Calculated properties

[r2SCAN+rVV10//rev-vdW-DF2] reaction Ti(N(CH3)2)3(Cp)* + H* → Ti(N(CH3)2)2(Cp)* + HN(CH3)2* on Si-terminated C49-TiSi2(021) (axes a < c < b) (remark: this method puts whole depositions too far uphill): reaction energy (each species adsorbed separately) = -1.14 eV
[HSE06 + Boltzmann transport with a constant mean free path] Li5Tl2 (R-3m, No. 166), r2SCAN structure (remark: the same calculation in r2SCAN missed its lab check): apparent carrier density from the size of the mean Hall coefficient at 295 K = 6.14 ×10²² cm⁻³, Hall mobility at 295 K per nm of mean free path = 0.795 cm²/(V s)
[r2SCAN+rVV10//rev-vdW-DF2] SiCl(CH3)3(a) → SiCl(CH3)2(a) + CH3(a) on the molybdenum (110) surface (remark: the same calculation in rev-vdW-DF2 missed its lab check; the path may rise further; only an estimate, as no saddle converged; a reactant or product has no intact minimum; further bonds break past the saddle): activation barrier from the adsorbed reactant = 0.42 eV, energy of the transition state relative to the gas-phase reactant = -0.37 eV
[DD-RSH-CAM] alpha-As2Te3 (C2/m), interstitial H: distance from the H atom to its nearest neighbour, Te (charge +1) = 1.73 Å, distance from the H atom to its nearest neighbour, As (charge -1) = 1.56 Å
[RPBE] molybdenum disilicide (MoSi2) (I4/mmm, No. 139), C11b structure, in tension along [100], other stresses relaxed (remark: not checked against measurements; in r2SCAN an instability sets in before the peak): engineering tensile strain at the peak stress = 15 %
[HSE06] near-interface C dangling bond with three Si back-bonds at SiO2/4H-SiC(11-20), 0.9 Å into the 4H-SiC from interface 1 (remark: one site in one model; one charge is only metastable; this method failed its lab check): transition level above valence band of 4H-SiC (+1/0) = -0.14 eV
[PBEsol ΔSCF on r2SCAN+rVV10 geometries] amorphous SiO2 with 2.1 OSiMe3 and 2.1 OH per nm², O atom (in C2H4O2; bonded to C, and to Si of the surface) of reacted acetic acid (turned into C3H7O2 (with CH3 from the slab, on Si)), coverage 0.69 per nm² (remark: not checked against measurements; one small patch, and a learned potential made the glass; the surface is metastable, as it has a lower form; other products may be lower): core-level O 1s binding-energy shift (relative to O bonded to C in gaseous AcOH) = -1.69 eV
[r2SCAN] amorphous In-Ga-Zn-O (In:Ga:Zn = 2:1:2), O atom (bonded to 1 In and 3 Ga; 2.86 Å from the defect) at an O vacancy holding one H (charge +1; as H on metal; the missing O was bonded to 1 In, 1 Ga and 1 Zn; nearest metals Ga at 1.8 Å, Zn at 1.9 Å, In at 2.2 Å, In at 3.5 Å and Ga at 3.5 Å) (remark: such values missed their lab check; a learned potential made the glass): quadrupole coupling C_Q of ¹⁷O = -1.56 MHz, field-gradient asymmetry η = 0.69
[rev-vdW-DF2] COH adsorbed on the Ru (10-11) facet: net Bader charge on the adsorbate = -0.50 e, work function change on adsorption (one adsorbate per 0.93 nm²) = -0.18 eV, highest harmonic wavenumber of the adsorbate = 3541 cm-1
[RPBE] one adsorbed Ir atom at a B-type step (triangular microfacet) of Ir(111) with an alternating Ir–Mg step edge (remark: the adatom is metastable, as it's lower once it enters or rearranges the surface; the added element's arrangement is assumed): energy at the step's foot relative to the terrace = -0.830 eV
[r2SCAN] amorphous In-Ga-Zn-O (In:Ga:Zn = 3:1:2), Zn atom (neighbours O at 1.94, 1.98, 1.99 and 2.14 Å; nearest metal Zn at 2.78 Å; 3.58 Å from the defect) at an O vacancy (charge +2; the missing O was bonded to 1 In, 1 Ga and 2 Zn; nearest metals Ga at 1.9 Å, In at 2.4 Å, Zn at 2.4 Å, Zn at 2.9 Å and Zn at 3.0 Å) (remark: not checked against measurements; a learned potential made the glass; includes a lasting rearrangement of the glass; without the cell's charged background, about 0.2 eV higher per unit of positive charge; with the core hole its sign may differ): initial-state Zn 1s binding-energy shift (relative to its element's mean in the defect-free film) = 0.46 eV, initial-state Zn 1s binding-energy shift (relative to the same atom without the defect) = 0.44 eV
[r2SCAN+rVV10] a-Si3N4 slab terminated by NH2 (4.3 nm⁻²) and NH (4.3 nm⁻²), reaction MoO2Br2 → MoO2Br2* (in which the surface's Si-N bond parts) at a full inhibitor layer of acetic acid (bound by AcOH + NH2* → C2H3O2* + NH3; 4.3 per nm²), less one molecule per cell,, 1.16 nm² cell (remark: one patch of a glass that a learned potential made; the slab has a lower form): reacting O-Si distance at the transition state = 1.82 Å, reacting Si-N distance at the transition state = 2.17 Å, reacting Mo-N distance at the transition state = 2.09 Å